The reaction [C6H5O3P]H* + Hf(NMe2)4 → [C6H5O3P]Hf(NMe2)3* + HNMe2 (Hf(NMe2)4 = tetrakis(dimethylamido)hafnium) at a full inhibitor layer of phenylphosphonic acid (bound by PhPO3H2 + OH* → PC6H5O3* + H* + H2O; 3.3 per nm²), less one molecule per cell, on amorphous HfO2 with 6.7 OH/nm² (in-plane cell area 1.19 nm²) was studied in rev-vdW-DF2//r2SCAN+rVV10 (remark: not checked against measurements; one patch of a glass that a learned potential made; the reference layer relaxed to a lower form), where its reaction energy (from the separated reactants to the adsorbed products) equals -1.65 eV and its reaction energy (from the separated reactants to the separated products) equals -1.65 eV.